Computed values

slab of Pca2_1 Hf0.5Zr0.5O2(111) in contact on both sides with the (111) surface of short-circuited rhodium electrodes, 6 cation planes thick, ordered alloy, fcc Rh strained to fit the film, abrupt single-domain model, polarization counted from cubic fluorite, polarized from bottom to top, with one O vacancy just under cation plane 6 from the bottom (by its place in the cubic fluorite), on a site that is fourfold in the bulk, one per 45 Å², neutral cell
functional: r2SCAN+rVV10
remark: not checked against measurements
excess Bader electron count due to the defect, summed over the bottom electrode's own atoms: 0.03
number of electrons donated by the defect to the top electrode's own atoms (Bader analysis): 0.66